Simulation summary

When chalcopyrite In0.5Ga0.5P is calculated with DFT-PBEsol (remark: doubtful), the total (electronic + ionic) dielectric constant is 13.6.
When Li2MgZnH6 (R3) (at 3 GPa) is calculated with N12, the total (electronic + ionic) dielectric constant is 13.4.
When ordered Al2STe1.5Se0.5 (#1) is calculated with DFT-PBEsol, the total (electronic + ionic) dielectric constant is 9.6.
When PoGa2S4 (I4/m) is calculated with DFT-r2SCAN, the total (electronic + ionic) dielectric constant is 12.8.
When Ba2SrSO6 (#225) is calculated with r2SCAN+D3(BJ)-ATM, the total (electronic + ionic) dielectric constant is 15.0.
In experiments on Ga2O3 (C2/m), the static permittivity is 10 (approximate). When Rh2O3(II)-type Ga2O3 is calculated with DFT-r2SCAN, the total (electronic + ionic) dielectric constant is 15.8.
We ran DFT-PBEsol on LiScAlBiO6 (#146) (-1.5% uniaxial strain along [1-100]) and found that its total (electronic + ionic) dielectric constant is 15.2.
We ran DFT-PBEsol on Tl3TaS4 (#217) and found that its total (electronic + ionic) dielectric constant is 19.0.
We ran DFT-r2SCAN on MgGeAsP (I212121) and found that its total (electronic + ionic) dielectric constant is 11.3.
Experimentally, Ca0.50Pb0.50TiO3 (alloy) has a static permittivity of 525 (298 K, approximate, ~80 nm thick polycrystalline film). We ran DFT-PBEsol on CaPbTi2O6 (#25) (remark: doubtful: two programs disagree under PBEsol) and found that its total (electronic + ionic) dielectric constant is 25.8.
We ran DFT-PBEsol on Rb2CP2 (#12) and found that its total (electronic + ionic) dielectric constant is 7.3.
When TeS (#1) (-2% biaxial strain in the (001) plane) is calculated with DFT-r2SCAN (remark: doubtful: it relaxed to a cell whose proportions differ from the given one's by over 8%), the total (electronic + ionic) dielectric constant is 13.3.